Calculations on Al₃Ga₃P₂Sb₄ (P3m1) (keeping the Ga₃Al₃As₂Sb₄ lattice) with DFT-r2SCAN yield a min. optical phonon freq. at Γ (imag. as negative) of 35.35 cm^-1.

Calculations on Ti₂Hf₂O (P4/mmm) (uniaxially strained by +2% along [110], zero transverse strain) with DFT-HSE06 yield a density of states within about 0.2 eV of the Fermi energy of 0.498 states/eV per atom, an E_strain of 5.376 meV atom⁻¹ and a uniaxial stress σ (positive in tension) of 5.428 GPa.

Calculations on Pb₂AgLiI₆ (R3) with DFT (LDA) (remark: doubtful: it includes the strain energy of another functional's geometry) yield a heat of formation of -0.90 eV per atom.

Calculations on Ga₃PtCo₂ (P4/mmm) with SevenNet-0 (machine-learned potential) (remark: doubtful: it relaxed to a cell whose proportions differ from the given one's by over 8%) yield a maximum zone-centre phonon frequency ω_max of the modelled cell of 215.0 cm^-1.

Calculations on CuRh₂Nb (P4/mmm) with SevenNet-0 (machine-learned potential) yield a heat of formation of -0.33 eV per atom.

With SCAN+rVV10, we obtain for SnSiS₂Se₂ (C2) a conduction-band effective mass of 0.68 m_e.

Calculations on Cd4HgSeTe4 (I-4m2) with Stillinger-Weber (force field) yield a compression modulus of 45 GPa.

With PET-OMat-S (machine-learned potential), we obtain for Be3SnS2Te2 (P3m1) (at 6 GPa) a min. optical phonon freq. at Γ (imag. as negative) of 27.43 cm^-1.